First-principles data

| formula | space group | system | functional | result | experimental value |
|---|---|---|---|---|---|
| BaMgSn₂O₆ | C2/m | temperature: 300 | HSE06 | BTE-calculated κ_latt in the direction of easiest heat flow at 300 K (DFT-HSE06) 5.83 W m⁻¹ K⁻¹; mean lattice contribution to the thermal conductivity at 300 K with all elements monoisotopic (Boltzmann equation, HSE06) 5.11 W m⁻¹ K⁻¹; τ_4ph⁻¹/τ_tot⁻¹ for heat-carrying phonons at T = 300 K (HSE06, Boltzmann equation) 8.4 %; Λ_50 at 300 K (phonon BTE, HSE06) 16.6 nm; κ_ph(300 K) along a from HSE06 Boltzmann transport calculations 5.70 W m⁻¹ K⁻¹; lattice thermal conductivity along the b axis at 300 K from the Boltzmann transport equation with HSE06 5.83 W m⁻¹ K⁻¹ | - |
| CuBe₂BS₄ | I4̄2m | temperature: 300 | HSE06 | BTE-calculated κ_latt in the direction of easiest heat flow at 300 K (DFT-HSE06) 22.23 W m⁻¹ K⁻¹; mean lattice contribution to the thermal conductivity at 300 K with all elements monoisotopic (Boltzmann equation, HSE06) 21.60 W m⁻¹ K⁻¹; τ_4ph⁻¹/τ_tot⁻¹ for heat-carrying phonons at T = 300 K (HSE06, Boltzmann equation) 6.3 %; Λ_50 at 300 K (phonon BTE, HSE06) 192.7 nm; κ_ph(300 K) along a from HSE06 Boltzmann transport calculations 20.67 W m⁻¹ K⁻¹; lattice thermal conductivity along the b axis at 300 K from the Boltzmann transport equation with HSE06 20.67 W m⁻¹ K⁻¹ | - |
| YNb₃O₆ | P6₃/mcm | - | HSE06 | BTE-calculated κ_latt in the direction of easiest heat flow at 300 K (DFT-HSE06) 37.64 W m⁻¹ K⁻¹ | - |
| Pt₃IrS₈ | P2/m | temperature: 300 | HSE06 | BTE-calculated κ_latt in the direction of easiest heat flow at 300 K (DFT-HSE06) 89.41 W m⁻¹ K⁻¹; mean lattice contribution to the thermal conductivity at 300 K with all elements monoisotopic (Boltzmann equation, HSE06) 42.73 W m⁻¹ K⁻¹; τ_4ph⁻¹/τ_tot⁻¹ for heat-carrying phonons at T = 300 K (HSE06, Boltzmann equation) 6.1 %; Λ_50 at 300 K (phonon BTE, HSE06) 171.8 nm; κ_ph(300 K) along a from HSE06 Boltzmann transport calculations 28.82 W m⁻¹ K⁻¹; lattice thermal conductivity along the b axis at 300 K from the Boltzmann transport equation with HSE06 89.41 W m⁻¹ K⁻¹ | - |
| rutile HfO2 | P42/mnm | temperature: 300, grain: 20 | HSE06 | BTE-calculated κ_latt in the direction of easiest heat flow at 300 K (DFT-HSE06) 36.38 W m⁻¹ K⁻¹; mean lattice contribution to the thermal conductivity at 300 K with all elements monoisotopic (Boltzmann equation, HSE06) 27.93 W m⁻¹ K⁻¹; τ_4ph⁻¹/τ_tot⁻¹ for heat-carrying phonons at T = 300 K (HSE06, Boltzmann equation) 5.0 %; Λ_50 at 300 K (phonon BTE, HSE06) 59.0 nm; κ_ph(300 K) along a from HSE06 Boltzmann transport calculations 23.45 W m⁻¹ K⁻¹; lattice thermal conductivity along the b axis at 300 K from the Boltzmann transport equation with HSE06 23.45 W m⁻¹ K⁻¹ | HfO2 (phase not stated): thermal conductivity 1.73 W/(m K) (ceramic, density 9.0 g/cm3) |
| GaAlF6 | R32 | - | HSE06 | BTE-calculated κ_latt in the direction of easiest heat flow at 300 K (DFT-HSE06) 7.20 W m⁻¹ K⁻¹ | - |
| BePtS₂ | P4̄m2 | temperature: 300 | HSE06 | BTE-calculated κ_latt in the direction of easiest heat flow at 300 K (DFT-HSE06) 69.64 W m⁻¹ K⁻¹; mean lattice contribution to the thermal conductivity at 300 K with all elements monoisotopic (Boltzmann equation, HSE06) 54.79 W m⁻¹ K⁻¹; τ_4ph⁻¹/τ_tot⁻¹ for heat-carrying phonons at T = 300 K (HSE06, Boltzmann equation) 5.0 %; Λ_50 at 300 K (phonon BTE, HSE06) 161.7 nm; κ_ph(300 K) along a from HSE06 Boltzmann transport calculations 69.64 W m⁻¹ K⁻¹; lattice thermal conductivity along the b axis at 300 K from the Boltzmann transport equation with HSE06 69.64 W m⁻¹ K⁻¹ | - |
| La₂(SO₄)(SeO₃)₂ | C2/c | temperature: 300 | HSE06 | BTE-calculated κ_latt in the direction of easiest heat flow at 300 K (DFT-HSE06) 0.94 W m⁻¹ K⁻¹; mean lattice contribution to the thermal conductivity at 300 K with all elements monoisotopic (Boltzmann equation, HSE06) 0.80 W m⁻¹ K⁻¹; τ_4ph⁻¹/τ_tot⁻¹ for heat-carrying phonons at T = 300 K (HSE06, Boltzmann equation) 31.2 %; Λ_50 at 300 K (phonon BTE, HSE06) 4.5 nm; κ_ph(300 K) along a from HSE06 Boltzmann transport calculations 0.73 W m⁻¹ K⁻¹; lattice thermal conductivity along the b axis at 300 K from the Boltzmann transport equation with HSE06 0.94 W m⁻¹ K⁻¹ | - |